compound, case, functional, remark, result
bulk diffusion of Si in fcc Cu, -, RPBE, the same calculation in r2SCAN missed its lab check, activation energy for diffusion (including any defect formation energy) 1.56 eV
self-diffusion along the symmetrical Σ9 (114)[1-10] tilt boundary in face-centered cubic iridium, -, r²SCAN, this method missed its lab check, total activation energy for diffusion along [1-10] 2.23 eV; total activation energy for diffusion along [22-1] 3.15 eV; change in diffusion activation energy from bulk to boundary (direction of lowest activation energy) -2.10 eV
C migration along the hcp Ru (10-12)[1-210] symmetric tilt GB, -, r²SCAN, this method missed its lab check, "total activation energy for diffusion along [1-210] 0.82 eV; total activation energy for diffusion along [10-1-1] 2.09 eV; change in diffusion activation energy from bulk to boundary (direction of lowest activation energy) -0.64 eV; segregation-corrected activation energy difference, Qgb + E_seg − Q_bulk (easiest direction) -1.46 eV"
Al diffusion along the coincidence interface of Cu(111) with C-terminated 3C-SiC(-1-1-1), "matched at 13:9 surface cells, rotated by 13.9°, SiC strained by -1.4% and -1.4%", r²SCAN, this method missed its lab check; an idealized interface, "total activation energy for diffusion along [-101] 1.01 eV; total activation energy for diffusion along [1-21] 1.01 eV; change in diffusion activation energy from bulk to boundary (direction of lowest activation energy) -0.87 eV; segregation-corrected activation energy difference, Qgb + E_seg − Q_bulk (easiest direction) -1.15 eV"
Mo self-diffusion along the Σ13 (431)[-111] symmetric tilt grain boundary in bcc Mo, -, RPBE, the same calculation in r2SCAN missed its lab check, total activation energy for diffusion along [-111] 2.46 eV; total activation energy for diffusion along [2-57] 2.46 eV; change in diffusion activation energy from bulk to boundary (direction of lowest activation energy) -1.49 eV
bulk diffusion of S in fcc Rh, -, RPBE, the same calculation in r2SCAN missed its lab check, activation energy for diffusion (including any defect formation energy) 2.07 eV
Al self-diffusion along the coincidence interface of Al(111) with Ti-terminated TiN(111), "13:12 coincidence cell, rotation angle 16.1°, TiN strained by -1.7% and -1.7%", r²SCAN, this method missed its lab check; an idealized interface, total activation energy for diffusion along [-101] 1.08 eV; total activation energy for diffusion along [1-21] 1.08 eV; change in diffusion activation energy from bulk to boundary (direction of lowest activation energy) -0.44 eV
Cu self-diffusion along the coincidence interface of Cu(001) with TiN(001), "13:9 coincidence cell, rotation angle 33.7°, TiN strained by 1.5% and 1.5%", RPBE, the same calculation in r2SCAN missed its lab check; an idealized interface, total activation energy for diffusion along [110] 0.74 eV; total activation energy for diffusion along [-110] 0.74 eV; change in diffusion activation energy from bulk to boundary (direction of lowest activation energy) -0.96 eV
"GB diffusion of Ag in fcc Au, Σ9 (221)[1-10] symmetric tilt boundary", -, GGA-PBEsol, the same calculation in r2SCAN missed its lab check, total activation energy for diffusion along [1-10] 0.98 eV; total activation energy for diffusion along [11-4] 1.07 eV
W self-diffusion along the Σ11 (113)[1-10] symmetric tilt grain boundary in bcc W, -, RPBE, the same calculation in r2SCAN missed its lab check, total activation energy for diffusion along [1-10] 2.43 eV; total activation energy for diffusion along [33-2] 2.94 eV; change in diffusion activation energy from bulk to boundary (direction of lowest activation energy) -2.44 eV
Ir self-diffusion along the coincidence interface of Ir(111) with Al-terminated α-Al2O3(0001), "3:1 coincidence cell, rotation angle 30°, Al2O3 strained by -1.1% and -1.1%", RPBE, the same calculation in r2SCAN missed its lab check; an idealized interface; the cell's two interfaces act on each other across the thin layer, total activation energy for diffusion along [-101] 3.10 eV; total activation energy for diffusion along [1-21] 3.10 eV; change in diffusion activation energy from bulk to boundary (direction of lowest activation energy) -0.97 eV
O diffusion along the coincidence interface of Cu(111) with Ta-terminated WC-type TaN(0001), "4:3 coincidence cell, rotation angle 30°, TaN strained by -0.6% and -0.6%", r²SCAN, this method missed its lab check; an idealized interface, "total activation energy for diffusion along [-101] 1.67 eV; total activation energy for diffusion along [1-21] 1.67 eV; change in diffusion activation energy from bulk to boundary (direction of lowest activation energy) 1.08 eV; segregation-corrected activation energy difference, Qgb + E_seg − Q_bulk (easiest direction) -1.72 eV"
O diffusion along the coherent interface of Rh(111) with Ru(0001), "near-coincidence match 1:1, rotated through 0°, Ru layer strained in plane by -0.6% and -0.6%", r²SCAN, this method missed its lab check; an idealized interface, "total activation energy for diffusion along [-101] 1.54 eV; total activation energy for diffusion along [1-21] 1.54 eV; change in diffusion activation energy from bulk to boundary (direction of lowest activation energy) 0.01 eV; segregation-corrected activation energy difference, Qgb + E_seg − Q_bulk (easiest direction) -0.21 eV"
grain boundary diffusion of Ga along the Σ7 (321)[-111] symmetric tilt boundary in fcc Al, -, GGA-PBEsol, the same calculation in r2SCAN missed its lab check, total activation energy for diffusion along [-111] 0.89 eV; total activation energy for diffusion along [1-45] 0.89 eV
Rh self-diffusion along the coincidence interface of Rh(111) with N-terminated TiN(111), "16:13 coincidence cell, rotation angle 13.9°, TiN strained by -0.4% and -0.4%", GGA-PBEsol, the same calculation in r2SCAN missed its lab check; an idealized interface, total activation energy for diffusion along [-101] 2.41 eV; total activation energy for diffusion along [1-21] 2.41 eV; change in diffusion activation energy from bulk to boundary (direction of lowest activation energy) -1.66 eV
Ru self-diffusion along the coincidence interface of Ru(0001) with Ta-terminated WC-type TaN(0001), "16:13 coincidence cell, rotation angle 13.9°, TaN strained by 2.2% and 2.2%", GGA-PBEsol, the same calculation in r2SCAN missed its lab check; an idealized interface, total activation energy for diffusion along [2-1-10] 4.03 eV; total activation energy for diffusion along [01-10] 4.03 eV; change in diffusion activation energy from bulk to boundary (direction of lowest activation energy) -1.54 eV
C diffusion along the coincidence interface of Rh(111) with Al-terminated α-Al2O3(0001), "3:1 coincidence cell, rotation angle 30°, Al2O3 strained by -2.2% and -2.2%", GGA-PBEsol, the same calculation in r2SCAN missed its lab check; an idealized interface; the cell's two interfaces act on each other across the thin layer, "total activation energy for diffusion along [-101] 1.45 eV; total activation energy for diffusion along [1-21] 1.45 eV; change in diffusion activation energy from bulk to boundary (direction of lowest activation energy) -0.37 eV; segregation-corrected activation energy difference, Qgb + E_seg − Q_bulk (easiest direction) -0.19 eV"
Ru self-diffusion along the coincidence interface of Ru(0001) with Si-terminated 3C-SiC(111), "matched at 4:3 surface cells, rotated by 30°, SiC strained by 1.4% and 1.4%", r²SCAN, this method missed its lab check; an idealized interface, total activation energy for diffusion along [2-1-10] 3.58 eV; total activation energy for diffusion along [01-10] 3.58 eV; change in diffusion activation energy from bulk to boundary (direction of lowest activation energy) -1.69 eV
Rh self-diffusion along the coincidence interface of Rh(111) with β-Si3N4(0001), "25:3 coincidence cell, rotation angle 30°, Si3N4 strained by 2% and 2%", GGA-PBEsol, the same calculation in r2SCAN missed its lab check; an idealized interface, total activation energy for diffusion along [-101] 2.08 eV; total activation energy for diffusion along [1-21] 2.08 eV; change in diffusion activation energy from bulk to boundary (direction of lowest activation energy) -2.00 eV
Cu self-diffusion along the coincidence interface of Cu(111) with Al-terminated α-Al2O3(0001), "13:4 coincidence cell, rotation angle 13.9°, Al2O3 strained by -4.2% and -4.2%", GGA-PBEsol, "the same calculation in r2SCAN missed its lab check; an idealized interface; metastable, as the host can rebuild around the defect; the cell's two interfaces act on each other across the thin layer", total activation energy for diffusion along [-101] 1.26 eV; total activation energy for diffusion along [1-21] 1.26 eV; change in diffusion activation energy from bulk to boundary (direction of lowest activation energy) -0.81 eV